Os diffusion by exchange with a vacancy in ScAl [Pm-3m, #221] (from substitutional Os on the Sc sublattice plus an Sc vacancy, the most stable pair having Os on an Al site) was studied in optB86b-vdW on r2SCAN geometries (remark: not checked against measurements; the host rearranges differently round the pair and the lone vacancy), where its solute–vacancy binding enthalpy at 0 K (positive when the pair is bound) equals 0.67 eV.

Ir diffusion by exchange with a vacancy in TiAl3 [I4/mmm, #139] (from substitutional Ir on the Al sublattice plus an Al vacancy, the most stable pair having Ir on an Ti site) was studied in RPBE on r2SCAN geometries (remark: not checked against measurements; the host rearranges differently round the pair and the lone vacancy), where its solute–vacancy binding enthalpy at 0 K (positive when the pair is bound) equals 0.35 eV.

Within optB86b-vdW on r2SCAN geometries, Be migration by the vacancy mechanism in MoP [P-6m2] (on P's site, paired with a vacancy of P) (remark: not checked against measurements) is found to have a solute–vacancy binding enthalpy at 0 K (positive when the pair is bound) of -0.08 eV.

Within r²SCAN, Ag migration by the vacancy mechanism in MoC [P-6m2] (on Mo's site, paired with a vacancy of Mo) (remark: not checked against measurements) is found to have a solute–vacancy binding enthalpy at 0 K (positive when the pair is bound) of 1.00 eV.

Os diffusion by exchange with a vacancy in IrAl [Pm-3m, #221] (from substitutional Os on the Al sublattice plus an Al vacancy, the most stable pair having Os on an Ir site) was studied in RPBE on r2SCAN geometries (remark: not checked against measurements; the host rearranges differently round the pair and the lone vacancy), where its solute–vacancy binding enthalpy at 0 K (positive when the pair is bound) equals 0.48 eV.

Within PBEsol on r2SCAN geometries, Rh diffusion by exchange with a vacancy in NiSi [Pnma, #62] (Rh on an Si site next to an Si vacancy, the lowest-energy complex having Rh shifted to Ni's site, axis order b < a < c) (remark: not checked against measurements; may not be converged with the cell's size; the host rearranges differently round the pair and the lone vacancy) is found to have a solute–vacancy binding enthalpy at 0 K (positive when the pair is bound) of 0.57 eV.

Within optB86b-vdW on r2SCAN geometries, Mg migration by the vacancy mechanism in Nb2N [P-31m] (on Nb's site, paired with a vacancy of Nb) (remark: not checked against measurements) is found to have a solute–vacancy binding enthalpy at 0 K (positive when the pair is bound) of 0.08 eV.

Within optB86b-vdW on r2SCAN geometries, La diffusion by exchange with a vacancy in Ta2AlC [P63/mmc, #194] (substitutional on the Al site, paired with V_Al) (remark: not checked against measurements; the host rearranges differently round the pair and the lone vacancy; in the lowest pair an atom of Ta has filled the Al vacancy and left its own site empty) is found to have a solute–vacancy binding enthalpy at 0 K (positive when the pair is bound) of 0.88 eV.